Computed values

tetragonal GeO2, Ni replacing Ge (Ni_{Ge}) / HSE06 (remark: this method missed its lab check on levels) / emission width at 300 K (hole capture at charge -2): 0.71 eV
tetragonal perovskite BaTiO3, Sc replacing Ba (Sc_{Ba}) / DD-RSH-CAM (remark: the perfect host is probably unstable at 0 K; this method missed its lab check on levels) / emission width at 300 K (hole capture at charge 0): 0.76 eV
zircon-type HfSiO4, Pd in an interstitial position (Pd_{i}) / HSE06 (remark: a lower state may be missing; this method missed its lab check on levels) / emission width at 300 K (electron capture at charge +1): 0.75 eV
C [Fd-3m], interstitial Zn / HSE06 (remark: a lower state may be missing; not converged with the cell's size; this method missed its lab check on levels) / emission width at 300 K (hole capture at charge -1): 0.37 eV
wurtzite BeO, Se replacing O (Se_{O}) / HSE06 / emission width at 300 K (electron capture at charge +1): 0.89 eV
α-Ga2O3, Re replacing Ga (Re_{Ga}) / DD-RSH-CAM / emission width at 300 K (electron capture at charge +2): 0.76 eV
ordered Ga0.5Al0.5Sb [P-4m2], Pt replacing Al (Pt_{Al}), ordered phase of the alloy / DD-RSH-CAM (remark: may be too deep) / emission width at 300 K (electron capture at charge 0): 0.21 eV
ordered Ga0.75Al0.25P [P-43m], As replacing Ga (As_{Ga}), ordered phase of the alloy / HSE06 / emission width at 300 K (hole capture at charge 0): 0.24 eV
ordered In0.25Al0.75As [P-43m], Rh replacing Al (Rh_{Al}), ordered phase of the alloy / HSE06 / emission width at 300 K (electron capture at charge +1): 0.21 eV
ordered Sc0.125Al0.875N [Cm], Pb replacing Sc (Pb_{Sc}), ordered phase of the alloy / HSE06 (remark: a charge may not be stable; this method missed its lab check on levels) / emission width at 300 K (hole capture at charge 0): 0.65 eV
zinc-blende GeSi [F-43m], Ce on Ge's site / DD-RSH-CAM (remark: a charge may not be stable; not converged with the cell's size; not checked against measurements) / emission width at 300 K (electron capture at charge 0): 0.26 eV
ordered Mg0.75Cd0.25Te [P-43m], Ti replacing Cd (Ti_{Cd}), ordered phase of the alloy / HSE06 (remark: this method missed its lab check on levels) / emission width at 300 K (electron capture at charge +1): 0.31 eV
cubic BAs [F-43m], Au on B's site / DD-RSH-CAM / emission width at 300 K (hole capture at charge -1): 0.21 eV
Al8SbAs7 [F-43m], Pb on Al's site, an ordered alloy, on the 16e site with 4 As neighbours at a mean 2.48 Å / DD-RSH-CAM (remark: this method missed its lab check on levels) / emission width at 300 K (hole capture at charge 0): 0.25 eV